DFT results

Zr2SnMo3Se12 (zirconium tin molybdenum selenide) (P312) was studied in r2SCAN+rVV10 (remark: doubtful: it includes the strain energy of another functional's geometry), where its mixing enthalpy with respect to P-31c ZrSn2Se6 and P-31c ZrMo2Se6 equals 23.12 meV per atom.
Zr2Sn3MoSe12 (zirconium tin molybdenum selenide) (P312) was studied in HSE06 (remark: doubtful: it includes the strain energy of another functional's geometry), where its mixing enthalpy with respect to P-31c ZrSn2Se6 and P-31c ZrMo2Se6 equals 28.34 meV per atom.